First-principles data

We ran DFT-r2SCAN on an Al_Si substitutional defect at the Σ5 (310)[001] symmetric tilt GB in CoSi<sub>2</sub> (fluorite) (solute at the Si site with the most free volume, 1 atom per 0.89 nm²) (remark: not checked against measurements) and found that its ΔE<sub>seg</sub> from a substitutional site in bulk CoSi<sub>2</sub> (negative = attractive) is -0.06 eV.